Computed values

Q: What does DFT-LDA give for a neutral Si-on-Co antisite in fluorite-type CoSi2 (Fm-3m) (24-atom cell, Si-rich)?
A: The formation energy E_f is 0.86 eV.